Calculated properties

compound; symmetry; system; functional; remark; D(E) averaged from about 0.2 eV below to about 0.2 eV above EF [states/eV per atom]
AuAg3; R-3m; (11-20) surface, 8.6 Å film; DFT-PBEsol; doubtful; 0.316
ThCr2Si2-type Ru2BaAs2; -; (101) slab, 11.8 Å thick film; DFT-PBE; -; 0.649
Mo2ZrS6; Cm; nanosheet, 2-layer; DFT (LDA); -; 0.588
ruthenium diboride (RuB2); Pmmn; (100) slab, 7.1 Å thick film; DFT-PBEsol; -; 0.295